DFT results

1. cubic Rb2NaInCl6 (rubidium sodium indium chloride) (space group Fm-3m, No. 225): r²SCAN+rVV10 cell volume per atom 27.7 Å³/atom